F/a-HfO2 at 6.7 F atoms nm⁻², surface Hf atom (bonded to 5 O and F, and to O of the adsorbate; 3.4 Å below the adsorbate-free surface's top heavy atom) beside intact adsorbed MoO2Cl2, 0.84 nm⁻² coverage by r2SCAN on r2SCAN+rVV10 geometries (remark: one small patch, and a learned potential made the glass; the surface is metastable, as it has a lower form; at best metastable, as a reacted form is lower) → ground-state q_Bader(Hf) 2.65 e, final-state partial charge on Hf from Bader analysis, including the charge of the core hole 2.81 e
hydroxylated wurtzite ZnO(0001), with 5.6 bridging OH per nm², Hf atom (bonded to 4 N, and to 2 O of the surface) of intact adsorbed Hf(NMe2)4, coverage 0.92 per nm² by r2SCAN on r2SCAN+rVV10 geometries (remark: the slab has an unscreened polarization field; a bond of the surface opens) → ground-state q_Bader(Hf) 2.48 e, final-state partial charge on Hf from Bader analysis, including the charge of the core hole 2.50 e, gain in QTAIM electron population of the adsorbate due to the core hole (exaggerates the charge transfer) 0.29